Computed values

PBEsol on r²SCAN geometries gives a tin dopant on a zirconium site (Sn_Zr) in ZrB2 (space group No. 191) (remark: not checked against measurements; may not be converged with the cell's size) a Sn impurity formation energy, referenced to bulk Sn and bulk Zr of 6.50 eV.

r²SCAN on r²SCAN+rVV10 geometries gives one Kr atom in GeSe2 in the amorphous state (site of lowest insertion energy in one supercell, nearest atom of the unperturbed glass 3.33 Å from its center, tightest contact Kr–Se 3.52 Å) (remark: not checked against measurements; a learned potential made the glass) a solution energy E_sol (gas-phase reference, negative = bound) of 0.11 eV.

DFT (r2SCAN) gives interstitial Al in Pd2Si (space group P-62m) (remark: not checked against measurements) an E_sol(Al) vs. bulk Al of -0.71 eV.

PBEsol on r²SCAN geometries predicts that an extra Y atom in silicon-rich hydrogenated amorphous silicon nitride (SiN:H) with 13% H (charge +3, Fermi level at mid-gap, mean over cells' lowest sites) (remark: not checked against measurements; the glass is a bond-switching model) has an incorporation energy with respect to bulk Y of 0.90 eV and a solution energy relative to an isolated Y atom of -3.71 eV.

PBE0-D3(BJ) on r²SCAN+rVV10 geometries predicts that one He atom in amorphous Si44O66 cell representing SiOₓ at x = 1.5 (site of lowest insertion energy in one supercell, nearest atom of the unperturbed glass 3.01 Å from its center, tightest contact He–O 3.02 Å) (remark: not checked against measurements; the glass is a bond-switching model) has a solution energy E_sol (gas-phase reference, negative = bound) of -0.06 eV.

RPBE on rescaled r²SCAN geometries gives Cl trapped at a vacancy of N in WN (space group Pm-3m) (Cl next to 4 W and 8 N, including the vacancy's formation, Cl taken from Cl2 gas, removed N referred to the pure element) (remark: not checked against measurements) a solution energy E_sol excluding zero-point energy of 2.89 eV and a ZPE-corrected solution energy (ZPE from r2SCAN) of 2.93 eV.

DFT (r2SCAN) gives Ta on Ti's site in TiSi2 (space group Cmcm) (remark: not checked against measurements) a Ta impurity formation energy, referenced to bulk Ta and bulk Ti of 0.71 eV.

r²SCAN on r²SCAN+rVV10 geometries gives one H2O molecule in GeS2 in the amorphous state (site of lowest insertion energy in one supercell, nearest atom of the unperturbed glass 1.95 Å from its center, tightest contact O–Ge 1.94 Å) (remark: not checked against measurements; a learned potential made the glass; bonds of the glass change) a solution energy E_sol (gas-phase reference, negative = bound) of -0.65 eV.

RPBE on r²SCAN geometries gives a zirconium dopant on a silicon site (Zr_Si) in Ti3SiC2 (space group No. 194) (remark: not checked against measurements) a Zr impurity formation energy, referenced to bulk Zr and bulk Si of 1.49 eV.

DFT (r2SCAN) gives beryllium interstitial in amorphous Hf41Si11N48 (seeded in the largest open-volume sites and relaxed, site-averaged) (remark: not checked against measurements; a learned potential made the glass) an incorporation energy with respect to bulk Be of 0.32 eV.

PBEsol on r²SCAN geometries gives an indium dopant on a niobium site (In_Nb) in Nb4N3 (space group No. 139) (most favorable crystallographically distinct site) (remark: not checked against measurements) an In impurity formation energy, referenced to bulk In and bulk Nb of 3.73 eV.

PBEsol on r²SCAN geometries predicts that an extra Ir atom in amorphous ZrSiO4 (charge 0, mean over cells' lowest sites) (remark: not checked against measurements; a learned potential made the glass) has an incorporation energy with respect to bulk Ir of 3.71 eV and a solution energy relative to an isolated Ir atom of -4.66 eV.